First-principles data

When InBi (P2/m) (P2/m order with 42% unlike pairs) is calculated with DFT-r2SCAN (remark: doubtful), the configurational energy relative to the ordered P2/m structure containing 50% unlike pairs is 12.49 meV atom⁻¹.